Formula  Space group  System  Method  Remark  Result
C5Hf2Si3  Cm, monoclinic  substitutional vanadium impurity at the Hf site (site 1 of 2), 1 in every 6 substituted  r2SCAN meta-GGA  -  net spin magnetic moment per cell 1 μ_B; largest atomic spin magnetic moment 0.572 μ_B
ordered Hf0.75Zr0.25O2  Pmm2, orthorhombic  N_O defect (site 2 of 6), 1 in every 16 substituted  GGA-PBE  -  net spin magnetic moment per cell 1 μ_B; largest atomic spin magnetic moment 0.673 μ_B
GeO6Si2  C2, monoclinic  neutral Cu_i defect, cell size N_atoms = 36  r2SCAN meta-GGA  -  net spin magnetic moment per cell 1 μ_B; largest atomic spin magnetic moment 0.257 μ_B
K2TaSbO6  P4/mmm  N substituting for O (next to 1 Sb and 1 Ta), 16.7% N  GGA-PBEsol  -  net spin magnetic moment per cell 1 μ_B; largest atomic spin magnetic moment 0.249 μ_B
HfS3SeSn  P3m1, trigonal  As_S defect (site 2 of 3), 1 in every 12 substituted  PBE+D3(BJ)  doubtful  net spin magnetic moment per cell 0.218 μ_B; largest atomic spin magnetic moment 0.030 μ_B
Mg2O3Zn  P-3m1, trigonal  Cu_Zn defect, 1 in every 9 substituted  GGA-PBEsol  -  net spin magnetic moment per cell 1 μ_B; largest atomic spin magnetic moment 0.617 μ_B
rutile F2Mg  -  neutral V_Mg defect, cell size N_atoms = 24  LDA (VWN)  doubtful  net spin magnetic moment per cell 2 μ_B; largest atomic spin magnetic moment 0.377 μ_B
HgMg2S2Se  P3m1, trigonal  Bi_Se defect, 1 in every 4 substituted  RPBE  doubtful: the moment doesn't fit the electron count, so bands are partly filled on this k-mesh  net spin magnetic moment per cell 0.555 μ_B; largest atomic spin magnetic moment 0.223 μ_B
FeGa7Se8  Cm, monoclinic  pair arrangement: intermediate  MS2  doubtful: the moment doesn't fit the electron count, so bands are partly filled on this k-mesh  net spin magnetic moment per cell 7.774 μ_B; largest atomic spin magnetic moment 3.151 μ_B
zincblende InN  -  neutral N_i defect, cell size N_atoms = 32  r2SCAN+D4  doubtful: the moment doesn't fit the electron count, so bands are partly filled on this k-mesh  net spin magnetic moment per cell 1.963 μ_B; largest atomic spin magnetic moment 0.558 μ_B
w-AsB  -  neutral H_i defect, cell size N_atoms = 36  GGA-PBE  doubtful: the moment doesn't fit the electron count, so bands are partly filled on this k-mesh  net spin magnetic moment per cell 0.555 μ_B; largest atomic spin magnetic moment 0.108 μ_B
PtRb2S2  Immm, orthorhombic  neutral V_Pt defect, cell size N_atoms = 35  GGA-PBE  doubtful  net spin magnetic moment per cell 1.911 μ_B
α-cristobalite O2Si  P41212, tetragonal  neutral V_Si defect, cell size N_atoms = 24  PW91  -  net spin magnetic moment per cell 4 μ_B; largest atomic spin magnetic moment 0.864 μ_B
wurtzite OZn  -  neutral V_Zn defect, cell size N_atoms = 36  optB88-vdW  doubtful: the moment doesn't fit the electron count, so bands are partly filled on this k-mesh  net spin magnetic moment per cell 1.666 μ_B; largest atomic spin magnetic moment 0.195 μ_B
ordered Hf0.25Zr0.5Ti0.25O2  P2, monoclinic  As_O defect (site 4 of 4), As doping level: 4.17%  GGA-PBEsol  doubtful  net spin magnetic moment per cell 1 μ_B
ordered CdS0.2Se0.4Te0.4  R3m, rhombohedral  Sb_Te defect (site 1 of 2), Sb doping level: 16.7%  RPBE  doubtful: the moment doesn't fit the electron count, so bands are partly filled on this k-mesh  net spin magnetic moment per cell 0.556 μ_B; largest atomic spin magnetic moment 0.215 μ_B